First-principles data

DD-r2SCANH predicts that ZrSHCl (space group R3m, No. 160) ([1-100] axis strained uniaxially by +1.2%) has a calculated E_g^dir of 3.399 eV.
DFT-PBEsol gives TlGaMgSe2Te2 (space group C2, No. 5) ([001], [010] shear strain component = +3%) a calculated E_g^dir of 0.371 eV.